Formula  Symmetry  Case  Theory  Remark  Result
TiW2GeSi5  I4mm  +1% biaxial strain parallel to (001)  PBE  -  density of states within about 0.2 eV of the Fermi level 0.242 states/eV per atom
HfTi3VN5  Cm  +2% biaxial strain in the (100) plane  LAK  -  density of states within about 0.2 eV of the Fermi level 0.359 states/eV per atom
ZrN  Fm-3m  on the lattice of NbN  PBE  -  density of states within about 0.2 eV of the Fermi level 0.295 states/eV per atom
Ni3PtGeSi3  Pm  -  LDA  -  density of states within about 0.2 eV of the Fermi level 0.309 states/eV per atom
AlZrHfN3  P3m1  -  PBE  -  density of states within about 0.2 eV of the Fermi level 0.169 states/eV per atom
GaInAsSb  R3m  +1% axial strain in the [0001] direction  PBEsol  -  density of states within about 0.2 eV of the Fermi level 0.120 states/eV per atom; energy relative to the unstrained cell 0.735 meV/atom; uniaxial stress, positive in tension 0.832 GPa
SnZrTe4  P3m1  +1.6% biaxial strain parallel to (0001)  LDA  -  density of states within about 0.2 eV of the Fermi level 0.413 states/eV per atom
VInP2Cl2  Cm  -  LDA  doubtful  density of states within about 0.2 eV of the Fermi level 0.505 states/eV per atom
L11 CuPt  -  -0.5% biaxial strain parallel to (0001)  r2SCAN  doubtful  density of states within about 0.2 eV of the Fermi level 0.382 states/eV per atom
cubic SnMg2  -  -  LDA (VWN)  -  density of states within about 0.2 eV of the Fermi level 0.088 states/eV per atom
Al2Ga2Pr  I4/mmm  -  PBE  -  density of states within about 0.2 eV of the Fermi level 1.103 states/eV per atom; spin polarisation near the Fermi level 56.75 %; largest spin moment on one atom 2.108 μB
WMoP2Cl2  P-6m2  lattice parameters set to MoWP2Br2 values  LDA  -  density of states within about 0.2 eV of the Fermi level 0.920 states/eV per atom
Nb2TaCN2  P-6m2  +3% biaxial strain parallel to (0001)  PW91  -  density of states within about 0.2 eV of the Fermi level 0.428 states/eV per atom
CoHfSiGe  Pm  -  PBE  -  density of states within about 0.2 eV of the Fermi level 0.510 states/eV per atom
Pt3Co3FeMn  R-3m  -  PBE  -  density of states within about 0.2 eV of the Fermi level 1.001 states/eV per atom; spin polarisation near the Fermi level -40.86 %; largest spin moment on one atom 3.074 μB
Li3Zn  Fm-3m  -  PBE  -  density of states within about 0.2 eV of the Fermi level 0.450 states/eV per atom; mean Fermi velocity 7.520 10⁵ m/s; shear modulus (Hill average) 8.88 GPa; Young's modulus (Hill average) 23.74 GPa; elastic constant C11 26.85 GPa; elastic constant C12 22.82 GPa
PtPd4Fe3  I4/mmm  lattice parameters set to Fe3Co4Pt values  PBEsol  -  density of states within about 0.2 eV of the Fermi level 1.139 states/eV per atom; spin polarisation near the Fermi level -40.82 %; largest spin moment on one atom 2.826 μB
GaAgCaSb2  P3m1  -  PBEsol  -  density of states within about 0.2 eV of the Fermi level 0.285 states/eV per atom
GaBNSb  P-6m2  -  PBE+D3(BJ)  doubtful  density of states within about 0.2 eV of the Fermi level 0.030 states/eV per atom
Al4Mo3Ti3  Amm2  -  r2SCAN  -  density of states within about 0.2 eV of the Fermi level 0.367 states/eV per atom
1T-PtSe2  -  -  rev-vdW-DF2  -  density of states within about 0.2 eV of the Fermi level 0.213 states/eV per atom; mean Fermi velocity 4.026 10⁵ m/s
Ni2NbSc  Pm  ε = +3% along [001], all other strain components zero  PBE  -  density of states within about 0.2 eV of the Fermi level 0.792 states/eV per atom; mean Fermi velocity 1.946 10⁵ m/s; energy relative to the unstrained cell 7.288 meV/atom; uniaxial stress, positive in tension 5.255 GPa
Al2Ti5C3  R-3m  -1% biaxial strain parallel to (0001)  LDA  -  density of states within about 0.2 eV of the Fermi level 0.347 states/eV per atom
NiSBr  Pmmn  -  vdW-DF-cx  -  density of states within about 0.2 eV of the Fermi level 0.584 states/eV per atom